With r2SCAN+U+rVV10, we obtain for the (001) facet of orthorhombic Na$_3$MoO$_4$ (sodium molybdenum oxide) [Pmn2$_1$, #31] a surface formation energy of 0.6 J/m^2.